Experiment gives LiCN (Pnma) a formation enthalpy of -121 kJ/mol, or -0.418 eV/atom. We ran PET-OMat-S (machine-learned potential) on LiCN [R3m] and found that its energy of formation is -0.33 eV/atom. We ran DFT (PBEsol) on HgNa2GeTeSSe2 [P1] and found that its energy of formation is -0.53 eV/atom.